Calculated properties

orthorhombic Ba-Ru-Sn compound BaRu₃Sn₆ (Cmcm), r2SCAN-relaxed structure, c < a < b | DFT-PBEsol | mean Fermi velocity: 3.86 ×10⁵ m/s
5-layer stack of BN in Ab Ca Ab Bc Ca stacking, sites labeled bottom to top, uppercase for anions and lowercase for cations | DFT (LDA) (remark: not checked against measurements) | lattice constant (fixed at the lone layer's): 2.489 Å | electrostatic potential step (vacuum above minus below): 295.2 mV | out-of-plane 2D polarization (positive upward): 2.614 pC/m
La-doped polar orthorhombic Hf₀.₅Zr₀.₅O₂ (Pca2₁) with La on 6.25% of cation sites and charge-compensating vacancies on 1.56% of O sites, (001)-oriented film at -2% epitaxial strain, biaxial, one Hf₁₅Zr₁₅La₂O₆₃ special quasirandom structure, uniform switching through the t-phase | DFT-r2SCAN (remark: the same calculation in r2SCAN+rVV10 missed its lab check; the tetragonal structure is distorted; real films switch at far lower fields) | intrinsic coercive field from the path's steepest slope (forward): 17.2 MV/cm | intrinsic coercive field from the path's steepest slope (backward): 8.8 MV/cm
bcc-W(100) + 1 F adatom/cell, 161 Å² surface supercell | DFT-r2SCAN (remark: the bare face reconstructs in this cell) | mean W-F bond length between added atoms and the substrate: 1.89 Å
[Ni(HO₂)(OH)(H₂O)₄] dissolved in water, octahedral, triplet, ligand bound by 1 O, protonated at O; ligand, in any protonation state: peroxide | B3LYP-D4/C-PCM with 12 explicit outer waters | mean bond length from Ni to the ligand's O: 2.077 Å | mean bond length from Ni to hydroxide: 2.050 Å | mean bond length from Ni to water: 2.129 Å | number of hydrogen bonds donated to the outer waters: 9 | number of hydrogen bonds accepted from the outer waters: 7
alpha-Si₃N₄, silver at an interstitial site (Agᵢ), μ_i = μ_i(pure element) for every species | r²SCAN with HSE06 band edges (remark: a lower state may be missing; not checked against measurements) | formation energy with Fermi level in mid gap: 2.58 eV | most stable charge with Fermi level in mid gap: 1 e
the gas-phase dissociative electron attachment e⁻ + AlHCl → AlH + Cl⁻ | ωB97M-V//ωB97X-D3(BJ) (remark: not checked against measurements) | thermochemical threshold energy at 0 K: -0.06 eV
SiClI₃(ads) → SiClI₂(ads) + I(ads) on hexagonal MoSi₂(10-11) (Si termination) | harmonic transition-state theory on RPBE//rev-vdW-DF2 (remark: the saddle has no imaginary mode on a rigid slab; the reactant is unbound in this method, so this means little) | log10 of the forward rate constant in s⁻¹ (200 °C): 8.8 | log10 of the forward rate constant in s⁻¹ (300 °C): 9.5 | log10 of the forward rate constant in s⁻¹ (400 °C): 9.9
amorphous Ga-Zn oxide (Ga:Zn = 1:2), O atom (bonded to 1 Ga and 3 Zn at 1.84 to 2.12 Å), defect-free, quenched sample 2 | r²SCAN with semicore states (remark: such values missed their lab check; a learned potential made the glass) | quadrupole coupling C_Q of ¹⁷O: -4.27 MHz
a Si dangling bond (backed by three O) with added OH near the interface of SiO2 on Si(001), 3.1 Å into the amorphous SiO2 from interface 1 | DFT-r2SCAN (remark: one site in one model; this method missed its lab check) | O-H bond length (charge state 0): 0.963 Å | harmonic O-H stretch wavenumber (charge state 0): 3786 cm-1 | anharmonic O-H stretch wavenumber (charge state 0): 3610 cm-1 | harmonic O-D stretch wavenumber (charge state 0): 2756 cm-1 | anharmonic O-D stretch wavenumber (charge state 0): 2663 cm-1
interstitial O in amorphous In-Ga-Zn oxide (In:Ga:Zn = 1:1:4), mean over sites | DFT-HSE06 (remark: a learned potential made the glass; not checked against measurements, and a related check on crystals missed; the RPA puts such levels lower in energy) | transition level below conduction band (0/-2): 1.03 eV
In-doped Ge (Fd-3m, 2.0×10²⁰ cm⁻³, 0.463 at.% substitutional In), periodic neutral impurities, r2SCAN lattice of the undoped host, spin-orbit coupling neglected, conduction band minimum taken at the L point | LAK on r²SCAN geometries (remark: not checked against measurements) | Fermi level below the valence band edge: 0.143 eV | Fermi level below the conduction band edge: 0.867 eV
rutile (TiO₂), silicon at an interstitial site (Siᵢ) | DD-RSH-CAM (remark: a lower state may be missing; this method missed its lab check on levels) | zero phonon line (hole capture at charge +3): 3.83 eV | relaxation energy (hole capture at charge +3): 1.30 eV | mean phonon energy (hole capture at charge +3): 82 meV | lower bound on the Huang Rhys factor (hole capture at charge +3): 15.9 | classical barrier to nonradiative capture (hole capture at charge +3): 1.23 eV | emission peak if radiative (hole capture at charge +3): 2.53 eV
CaZrO₃ crystallized in a perovskite lattice, coherently strained (001) film, biaxial ε_∥ = +2%, P21/m symmetry, referred to pseudocubic axes with b ≥ a | DFT-PBEsol (remark: the same calculation in r2SCAN+rVV10 missed its lab check; r2SCAN+rVV10 missed a lab check of how strain shifts anatase's soft mode) | soft-mode frequency along a: 103 cm-1 | soft-mode frequency along b: 58 cm-1 | soft-mode frequency along c: 162 cm-1 | soft-mode share of the ionic permittivity along a: 0.39 | soft-mode share of the ionic permittivity along b: 0.82 | soft-mode share of the ionic permittivity along c: 0.11
a-InZnO (In:Zn = 1:2), O atom (bonded to 2 In and 1 Zn; to 3 In and 1 Zn without the defect; 2.16 Å from the defect) at an O vacancy (charge +2; the missing O was bonded to 3 In and 2 Zn; nearest metals Zn at 2.2 Å, In at 2.4 Å, In at 2.4 Å, Zn at 2.4 Å and In at 2.6 Å) | LAK on r²SCAN geometries (remark: such values missed their lab check; a learned potential made the glass) | quadrupole coupling C_Q of ¹⁷O: 4.03 MHz
a-GaZnO (Ga:Zn = 5:1), O atom (bonded to 2 Ga and 1 Zn; 3.52 Å from the defect) at an O vacancy (charge +2; the missing O was bonded to 2 Ga and 1 Zn; nearest metals Ga at 2.0 Å, Zn at 2.4 Å, Ga at 2.9 Å, Ga at 3.0 Å and Ga at 3.1 Å) | DFT-r2SCAN (remark: such values missed their lab check; a learned potential made the glass; includes a lasting rearrangement of the glass) | quadrupole coupling C_Q of ¹⁷O: 5.35 MHz | field-gradient asymmetry η: 0.39
the reaction Ti(NH2)Br2* → Ti(HBr)(NH)Br* on N/Ti-terminated TiN(100) | RPBE//rev-vdW-DF2 (remark: probably too high; only an estimate, as no saddle converged) | activation barrier from the adsorbed reactant: 2.62 eV
reaction MoCl₅(g) + Si₂H₆(g) → Mo(SiH₃)Cl₄(g) + SiH₃Cl(g) | r²SCAN-D4 on a saddle from the learned potential OrbMol-v2 (remark: not checked against measurements; DFT didn't confirm this saddle) | transition-state electronic energy relative to the separated reactants (doublet path): 50.6 kJ/mol
atomic Cl adlayer on Si-terminated tetragonal WSi₂(112), supercell area of 1.24 nm² | rev-vdW-DF2 (remark: not checked against measurements; the surface itself rearranges) | mean formation energy per adsorbate (6.4 per nm², against Cl2(g)): -2.11 eV | mean formation energy per adsorbate (8.0 per nm², against Cl2(g)): -1.95 eV | mean formation energy per adsorbate (9.6 per nm², against Cl2(g)): -1.83 eV | mean formation energy per adsorbate (10.5 per nm², against Cl2(g)): -1.75 eV
gas-phase reaction SnMe3(NMe2) → SnMe3 + NMe2 | a collision-limit estimate on ωB97M-V//PBE0-D3(BJ) (remark: not checked against measurements) | log10 of an upper bound on the high-pressure rate constant in s⁻¹ (200 °C): -9.9 | log10 of an upper bound on the high-pressure rate constant in s⁻¹ (300 °C): -4.8 | log10 of an upper bound on the high-pressure rate constant in s⁻¹ (400 °C): -1.3
adsorbed Mo(NH₃)(CO)₂ on β-phase Mo₂N(001) with a mixed Mo–N termination | RPBE//rev-vdW-DF2 (remark: the same calculation in rev-vdW-DF2 missed its lab check; the surface itself rearranges) | formation energy (against Mo(s), CH4(g), H2O(g), NH3(g) and H2(g)): 2.99 eV
initially bare CoSi2(111), ending in a Si-Co-Si trilayer, after adsorbing 12.8 F per nm², 1.10 nm² supercell | rev-vdW-DF2//r²SCAN+rVV10 (remark: a rebuilt layer, which a real surface needn't reach) | work function: 6.80 eV | change in work function from the unmodified surface: 1.50 eV
the reaction chain-C6* → CCCC* + C2* on Co/Si-terminated CoSi(100), chain-C6: a chain of bare carbon atoms | optB88-vdW//rev-vdW-DF2 (remark: not checked against measurements) | reaction energy (each species adsorbed separately): 0.69 eV
gaseous RuMe⁻, triplet, anion of: methylruthenium | ωB97M-V//ωB97X-D3(BJ) (remark: spin-contaminated) | electronic energy of the quintet relative to the triplet: 0.34 eV
amorphous HfO₂ with 5.0 Cl per nm² put in place of OH, relative to a starting surface with 6.7 OH per nm², 1.20 nm² supercell | r²SCAN+rVV10 (remark: a rebuilt layer, which a real surface needn't reach; one patch of a glass that a learned potential made) | shift of the vacuum level from the unmodified surface (against the potential deep in the slab): 2.00 eV
Ru(OH) adsorbed on Ru(10-15) | rev-vdW-DF2 | shortest bond from adsorbate Ru to surface Ru: 2.48 Å | shortest bond from adsorbate O to surface Ru: 2.19 Å | Ru-O bond length within the adsorbate: 2.14 Å | O-H bond length within the adsorbate: 0.97 Å
interstitial O in amorphous InGaZnO4 (cooled at 3 K/ps), mean over sites | HISS (remark: a learned potential made the glass; not checked against measurements, and a related check on crystals missed) | transition level below conduction band (0/-2): 1.37 eV | transition level above valence band (0/-2): 2.15 eV
amorphous Ga-Zn oxide (Ga:Zn = 1:5), Zn atom (neighbours O at 1.91, 2.01, 2.03 and 2.06 Å; nearest metal Zn at 2.74 Å; 5.19 Å from the defect) at an O vacancy (charge +1; the missing O was bonded to 4 Zn; nearest metals Zn at 1.6 Å, Zn at 2.1 Å, Zn at 2.7 Å, Zn at 2.7 Å and Ga at 3.2 Å) | HSE06 on r²SCAN geometries (remark: not checked against measurements; a learned potential made the glass; the isotropic part lacks core polarization; this form is never the stable one in HSE06) | isotropic ⁶⁷Zn hyperfine coupling: 9.1 MHz | principal ⁶⁷Zn hyperfine value (smallest in size): 8.5 MHz | principal ⁶⁷Zn hyperfine value (middle in size): 8.9 MHz | principal ⁶⁷Zn hyperfine value (largest in size): 9.8 MHz
gaseous ZrMe(OMe), name: methoxo(methyl)zirconium | ωB97X-D3(BJ) (remark: a ground state's spin is unsure) | Zr-C distance (center to ligand): 2.237 Å | Zr-O distance: 1.915 Å | C-Zr-O angle: 126 degrees
adsorbed CH₃C on Ni(111) | rev-vdW-DF2 | shortest bond from adsorbate C to surface Ni: 1.85 Å | C-C bond length within the adsorbate: 1.49 Å | C-H bond length within the adsorbate: 1.10 Å
amorphous 3:1:2 indium-gallium-zinc oxide, Ga atom (bonded to 5 O at 1.85 to 2.06 Å), pristine, quenched model 7 | HSE06 on r²SCAN geometries (remark: such values missed their lab check; a learned potential made the glass) | quadrupole coupling C_Q of ⁷¹Ga: -11.8 MHz
a 4-layer stack of InSe in AbbA BccB CaaC AbbA stacking, sites lettered from the bottom, anions in capitals | rev-vdW-DF2 (remark: not checked against measurements) | valence band maximum relative to the vacuum above: -5.637 eV | conduction band minimum relative to the vacuum above: -5.042 eV